formula  symmetry  system  functional  remark  computed energy band gap [eV]
TaNb3N4O4  Cm  -  PBEsol  -  1.79
MnNiO<sub>2</sub>  P4/mmm, No. 123  (110) surface, 4.4 Å thick layer  LDA  not the ground state  0.00